Computed values

At the r2SCAN level, Pd3CdH (space group Pm-3m) shows a mean atomic volume of 13 A^3/atom.

According to HSE06, silver tantalum sulfide (AgTaS₃) (space group Cmcm, #63) has a computed band gap of 0.3 eV.

At the r2SCAN+rVV10 level, lithium gold fluoride (LiAuF₄) (space group I4/mcm, #140) shows a minimum optical vibrational frequency of -49 1/cm and a max. Gamma-point phonon frequency (incl. LO/TO splitting) of 625 1/cm.

At the r2SCAN, from the Fermi surface level, ThIrGe (space group Pnma) shows a ⟨ω_p⟩ of 3.15 eV.

According to r2SCAN+rVV10, sodium tungsten sulfide (Na₂WS₄) (space group I4̄2m, #121) has a formation enthalpy of -0.9 eV atom⁻¹.

According to r2SCAN+rVV10, lithium cadmium bromide (LiCdBr₃) (space group R3c, #161) has a net magnetization of 0.0 μ_B/atom.

At the r2SCAN+rVV10 with independent particles and HSE06's gap, at long wavelengths level, FK₂PZn (space group P6₃/mmc, #194) shows a long-wavelength birefringence in the independent-particle approximation of 0.446 and a n(0) (IPA) of 2.18.

At the r2SCAN level, ThBeSi (space group P63/mmc) shows a r2SCAN square-wire resistivity ρ (w = 8 nm, T = 300 K) of 41.9 uOhm cm.